First-principles data

formula & space group & case & theory & remark & result \\
\hline
PtNi2B & No. 63 & (001) facet, 10.5 Å film & DFT-PBEsol & - & density of states within about 0.2 eV of the Fermi level 0.637 states/eV per atom \\
HfMo2Ga2 & No. 127 & (100) facet, 10.3 Å film & DFT-HSE06 & - & work function 4.2 eV \\
TaNb2MoCo8 & P-4m2 & Zr substituting for Nb, 1 in 4 & MACE-MPA-0 (machine-learned potential) & - & substitution energy -0.3 eV \\
CoPt9Ni2 & No. 123 & Zn on the Ni site, 1 in 8 & DFT-PBEsol & - & density of states within about 0.4 eV of the Fermi level 1.355 states/eV per atom; spin polarisation near the Fermi level -28.34 %; net spin moment of the cell 17.21 μB; largest spin moment on one atom 2.001 μB \\
Al5P4As & Cm & - & r2SCAN+D4 & doubtful & electron effective mass 0.32 electron masses \\
MnCuGa & P-6m2 & (11-20) surface, 6.1 Å film & DFT-PBEsol & - & work function 4.6 eV \\
Sc6BiSe3 & P21/m & - & PET-OMat-S (machine-learned potential) & - & lowest optical phonon at the zone centre (negative if imaginary) 41.30 cm⁻¹ \\
In2Al3P3Sb2 & R3m & - & PET-OMAD-S (machine-learned potential) & without LO-TO splitting & highest zone-center phonon 418 cm⁻¹ \\
Ta6WC7 & No. 2 & neutral C vacancy defect (site 2 of 4), 42-atom cell & DFT-PBEsol & doubtful: it relaxed to a cell whose proportions differ from the given one's by over 8% & density of states within about 0.4 eV of the Fermi level 0.345 states/eV per atom \\
Y2Pd5Cu5 & No. 47 & - & DFT-HSE06 & - & density of states within about 0.4 eV of the Fermi level 0.261 states/eV per atom \\
Au3InSb2 & No. 139 & (110) facet, 5.6 Å film & DFT-PBEsol & - & work function 4.6 eV \\
TaNi2 & Fmmm & - & optPBE-vdW & - & calculated band gap 0.0 eV \\
YSc3Ni4 & No. 166 & neutral Y vacancy defect, 32-atom cell & DFT-r2SCAN & - & mean outward shift of the defect site's first shell of neighbours -0.053 Å; largest shift of a host atom 0.193 Å \\
alpha-TiCl3 & R-3 & - & DFT (LDA) & - & density of states within about 0.2 eV of the Fermi level 0.660 states/eV per atom; spin polarisation near the Fermi level 98.69 %; largest spin moment on one atom 0.900 μB \\
BaSrHgSn & No. 216 & neutral Hg vacancy defect, 32-atom cell, from the pure elements & DFT-r2SCAN & - & formation energy 0.7 eV \\
InGa2P3 & No. 3 & neutral Ga on the P site (next to 2 Ga and 2 In), 24-atom cell, from the pure elements & DFT-r2SCAN & doubtful & formation energy 2.3 eV \\
Ba8Sb5Te & No. 82 & neutral Ba vacancy defect (site 1 of 2), 28-atom cell, from the pure elements & DFT-PBEsol & - & formation energy 3.6 eV \\
Hf3Zr2SSe9 & Cm & - & HSE06+D3 & - & calculated band gap 1.1 eV \\
hexagonal perovskite BaNiO3 & - & As on the Ni site, 1 in 6 & DFT-PBEsol & - & net spin moment of the cell 1 μB; largest spin moment on one atom 0.298 μB \\
Mg2Au & No. 62 & neutral Au on the Mg site (site 1 of 2), 24-atom cell & DFT-r2SCAN & - & density of states within about 0.4 eV of the Fermi level 0.298 states/eV per atom \\
D019 Ti3In & P63/mmc & - & DFT (LDA) & - & density of states within about 0.4 eV of the Fermi level 1.323 states/eV per atom \\
Sc2NO & No. 15 & (001) facet, 4.4 Å film & DFT-PBEsol & - & surface energy 1.4 J/m² \\
IrAl3 & No. 194 & Cd on the Ir site, 25% Cd & DFT-r2SCAN & - & lattice constant a 4.231 Å; lattice constant c 8.756 Å; change in volume per atom 11.00 % \\
Rb2CdZn2S4 & C2/m & (010) surface, 3.9 Å film & r2SCAN+D4 & - & surface energy 0.4 J/m² \\